Simulation summary

SiTeS (No. 14) / r²SCAN+rVV10 / formation enthalpy: -0.40 eV per atom
Cu2IrSc3 (No. 164) / r2SCAN / formation enthalpy: -0.59 eV per atom
Ir2La4Cl (No. 166) / r2SCAN / formation enthalpy: -1.15 eV per atom
Sc2Mg2C (R-3m) / r2SCAN / formation enthalpy: -0.36 eV per atom